r2SCAN meta-GGA predicts that Ba2Rh5Si4 in Fmmm has a bulk modulus of 117 GPa. r2SCAN meta-GGA predicts that hexagonal Ba2Ag6Ga3 in P-62m, No. 189 has a bulk modulus of 51 GPa.